DFT results

compound & symmetry & system & functional & remark & result \\
\hline
Ca3V2H4Si2O8 & I41/acd & ion: Cu, by: interstitial, directions: 1 & a search for hops corrected in HSE06 (with a learned potential, which alone relaxed some or all structures) & - & HSE06 migration barrier of interstitial Cu along the lowest-energy path 3.88 eV \\
Hf2N2Te & P42/nmc & - & DFT (r2SCAN) & - & computed band gap Eg 1.55 eV \\
Cs2Pd6B3 & P-3 & - & DFT (r2SCAN) & - & net magnetic moment μ 0.00 μB per atom \\
NaNi2CoO6 & C2/m & - & r²SCAN+U+rVV10 & - & formation energy from the elements -1.10 eV/atom \\
Cu3PS4 & Pmn21 & - & DD-r²SCANH with spin-orbit coupling & - & difference between the lowest direct and fundamental band gaps (E_dir − Eg) in DD-r2SCANH 0.09 eV \\
Na2Li2Sr2CaSi2N6 & Cm & gap: HSE06, wavelength: 589, thickness: 500 & r²SCAN with independent particles and HSE06's gap & - & polarization anisotropy of the absorption onset 0.35 eV; linear absorption coefficient at a wavelength of 589 nm 0.00 per μm; theoretical maximum solar cell efficiency for a film 500 nm thick 1.0 %; high-frequency dielectric constant ε∞ in the independent-particle approximation 4.35; Abbe number 17.2 \\
Zr3Ni & I-42m & - & DFT (r2SCAN) & - & ρ_calc 7.02 g cm⁻³; decomposition energy (negative if stable) 53 meV atom⁻¹; cohesive energy per atom 5.61 eV/atom; density of states at the Fermi energy 1.18 per eV per atom \\
Re5Pd2 & R-3m & - & DFT (r2SCAN) & - & net magnetic moment μ 0.00 μB per atom \\
Rh2Te2O6(TeO3) & Cc & - & DFT (r2SCAN) & - & B0 104 GPa \\
Na7Be8MnSiO4(AsO4)7 & I-4 & (100) facet & DFT (r2SCAN) & perhaps lowered by a distortion & γ_surf 1.19 J/m² \\
half-Heusler TaFeSb & F-43m & - & DFT (r2SCAN) & - & G-modulus 99 GPa; Young's modulus (Y) 253 GPa \\
AcAl2 & Imma & (011) facet & DFT (r2SCAN) & - & E_vac − EF 2.46 eV \\
AgAlPo2 & I-42d & - & hybrid DFT (HSE06) & without spin-orbit coupling & computed band gap Eg 0.59 eV \\
GeOsSe & P21/c & - & DD-RSH-CAM with spin-orbit coupling & - & computed Eg^dir − Eg (DD-RSH-CAM) 0.24 eV \\
Ti7Ta5Pd16 & P4/mmm & - & DFT (r2SCAN) & - & largest atomic magnetic moment 0.55 μB; μ_0M_s 0.00 T; magnitude of the spin polarization at the Fermi level 0.00 %; magnetic energy difference ΔE = E_other − EFM (lowest-energy other order) -11 meV per magnetic atom \\
Ni8In4TaTe8 & P63/mmc & - & r²SCAN+rVV10 & - & net magnetic moment μ 0.00 μB per atom \\
NaBC & P-6m2 & - & G₀W₀@r²SCAN & - & computed G0W0+SOC direct band gap 1.29 eV; computed offset of the smallest direct gap above the band gap in G0W0 with SOC 0.00 eV \\
BaSrSiO4 & Pnma & - & hybrid DFT (HSE06) & - & net magnetic moment μ 0.00 μB per atom \\
Sr7Sc16TeSe32 & P-1 & - & HSEsol & - & ρ_calc 4.44 g cm⁻³; decomposition energy (negative if stable) 49 meV atom⁻¹ \\
PtAgAu4 & Cmcm & (001) facet, sites: 1 & RPA, on RPBE's structures & - & E_ads^RPA(OH) 0.98 eV; E_ads^RPA(OOH) 4.32 eV; E_ads(OH) − E_ads(OOH) (RPA) -3.34 eV \\
ordered GaAs0.25P0.75 & P-43m & - & RPA on RPBE's orbitals, for r²SCAN+rVV10's lowest face & - & surface energy γ (RPA) 1.01 J/m² \\
YBi3O6 & Im-3m & - & hybrid DFT (HSE06) & - & computed band gap Eg 3.37 eV \\
Y2Be2SiO7 & P21 & - & DFT (r2SCAN) & - & formation energy from the elements -3.41 eV/atom \\
RbZr8Cl8 & R-3m & - & r²SCAN+rVV10 & - & computed band gap Eg 0.00 eV \\